Computed values

| compound | symmetry | method | result |
|---|---|---|---|
| Ni2Rh5Pt2 | C2/m | DFT (r2SCAN) | Ni-site field-gradient asymmetry parameter 0.00; Vzz(Pt) -2.38 ×10²¹ V/m²; Pt-site field-gradient asymmetry parameter 0.29 |
| IrNiCoFe | Pmmm | DFT (r2SCAN) | Co-site field-gradient asymmetry parameter 0.62 |
| Al4Pt3MnY2 | P-4m2 | DFT (r2SCAN) | Mn-site field-gradient asymmetry parameter 0.77 |
| Au2LaAs2 | Cmcm | DFT (r2SCAN) | La-site field-gradient asymmetry parameter 0.03 |
| Sn2Ga3IrLa3 | P-62m | DFT (r2SCAN) | La-site field-gradient asymmetry parameter 0.29; Vzz(Ir) 2.09 ×10²¹ V/m²; Ir-site field-gradient asymmetry parameter 0.00 |
| IrBiBa2O6 | P-1 | DFT (r2SCAN) | Bi-site field-gradient asymmetry parameter 0.36 |
| VRh3Pt2 | Cmmm | DFT (r2SCAN) | V-site field-gradient asymmetry parameter 0.14 |
| V2Ru3Ir3 | P-6m2 | DFT (r2SCAN) | Ru-site field-gradient asymmetry parameter 0.20; Vzz(Ir) -4.21 ×10²¹ V/m²; Ir-site field-gradient asymmetry parameter 0.20 |
| NbVPt2 | Cmmm | DFT (r2SCAN) | Nb-site field-gradient asymmetry parameter 0.55; V-site field-gradient asymmetry parameter 0.04 |
| CrMnSr2O6 | Fm-3m | r²SCAN+U | Cr-site field-gradient asymmetry parameter 0.00; abs(CQ) for Cr 25.4 MHz; highest Cr NQR frequency 12.7 MHz; Vzz(O) 9.52 ×10²¹ V/m²; O-site field-gradient asymmetry parameter 0.25; abs(CQ) for O 5.89 MHz |
| Ta2Pd5Pt5 | C2/m | DFT (r2SCAN) | Ta-site field-gradient asymmetry parameter 0.14 |
| AlAu3Mg2Gd3 | Amm2 | DFT (r2SCAN) | Al-site field-gradient asymmetry parameter 0.06 |
| Al3AuY3Ge2 | P-62m | DFT (r2SCAN) | Y-site field-gradient asymmetry parameter 0.22; Vzz(Au) -7.65 ×10²¹ V/m²; Au-site field-gradient asymmetry parameter 0.00; abs(CQ) for Au 101 MHz; highest Au NQR frequency 50.6 MHz |